{"formula": "CdZnS₂", "sg": "No. 115", "xc": "PBE", "lowest optical phonon at the zone centre (negative if imaginary) [cm⁻¹]": 69.87, "mean electronic relative permittivity": 6.122, "long-wavelength refractive index (mean over directions)": 2.474}
{"formula": "WMo", "sg": "No. 65", "xc": "PET-MAD-S 1.6 (machine-learned potential)", "lowest optical phonon at the zone centre (negative if imaginary) [cm⁻¹]": 128.5}
{"formula": "Ga₇PAs₆", "sg": "No. 146", "xc": "PET-MAD-S 1.6 (machine-learned potential)", "lowest optical phonon at the zone centre (negative if imaginary) [cm⁻¹]": 84.07}
{"formula": "γ-MoC", "sg": "No. 187", "xc": "PBE", "lowest optical phonon at the zone centre (negative if imaginary) [cm⁻¹]": 523.6}
{"formula": "Cd₃Hg₃Zn₂Se₈", "sg": "No. 35", "case": "biaxially strained by +0.8% in the (001) plane", "xc": "PBEsol", "lowest optical phonon at the zone centre (negative if imaginary) [cm⁻¹]": 22.26}
{"formula": "W₄GaSe₈", "sg": "No. 216", "xc": "PET-MAD-S 1.6 (machine-learned potential)", "lowest optical phonon at the zone centre (negative if imaginary) [cm⁻¹]": 79.91}
{"formula": "TiTa3O8", "sg": "P2/m", "xc": "PET-OMat-S (machine-learned potential)", "lowest optical phonon at the zone centre (negative if imaginary) [cm⁻¹]": 72.99}
{"formula": "berndtite (SnS₂)", "sg": "No. 164", "case": "+1% (0001) biaxial strain, out-of-plane dimension fixed", "xc": "PBE+D3(BJ)", "lowest optical phonon at the zone centre (negative if imaginary) [cm⁻¹]": 195.7}
{"formula": "Al₂PAs", "sg": "No. 160", "case": "biaxially strained by +1% in the (0001) plane", "xc": "PBEsol", "lowest optical phonon at the zone centre (negative if imaginary) [cm⁻¹]": 86.25, "mean electronic relative permittivity": 8.960}
{"formula": "CdSnO₃", "sg": "No. 12", "xc": "SevenNet-l3i5 (machine-learned potential)", "lowest optical phonon at the zone centre (negative if imaginary) [cm⁻¹]": 64.59}
{"formula": "Ga₂AlInAsBi₃", "sg": "No. 8", "xc": "MACE-MPA-0 (machine-learned potential)", "lowest optical phonon at the zone centre (negative if imaginary) [cm⁻¹]": 33.26}
{"formula": "akimotoite (MgSiO₃)", "sg": "No. 148", "xc": "PBEsol", "lowest optical phonon at the zone centre (negative if imaginary) [cm⁻¹]": 279.4}
{"formula": "NiSb₂", "sg": "No. 58", "case": "biaxially strained by +1.6% in the (010) plane", "xc": "rev-vdW-DF2", "lowest optical phonon at the zone centre (negative if imaginary) [cm⁻¹]": 70.14}
{"formula": "Li₆CS", "sg": "No. 187", "xc": "SevenNet-l3i5 (machine-learned potential)", "lowest optical phonon at the zone centre (negative if imaginary) [cm⁻¹]": 100.9}
{"formula": "Sr₆N₂BiAs", "sg": "No. 225", "case": "at the lattice parameters of Sr₆N₂BiSb", "xc": "PET-OMAD-S (machine-learned potential)", "lowest optical phonon at the zone centre (negative if imaginary) [cm⁻¹]": -26.97}
{"formula": "HfSiO₄", "sg": "No. 65", "case": "biaxially strained by -2.4% in the (100) plane", "xc": "PBE", "lowest optical phonon at the zone centre (negative if imaginary) [cm⁻¹]": 135.2, "mean electronic relative permittivity": 4.291, "long-wavelength refractive index (mean over directions)": 2.071, "measured": "unstrained HfSiO4 (phase not stated): electronic permittivity 3.8"}